Calculated properties

We ran DFT (r2SCAN) on the As$_{\mathrm{Zr}}$ defect in m-zirconium dioxide (net charge +1 e) (remark: such values missed their lab check, which had only other elements) and found that its initial-state Zr 3d core-level shift ΔE$_B$ with respect to the perfect crystal for the atom at 3.9 Å from the defect centre is 0.47 eV.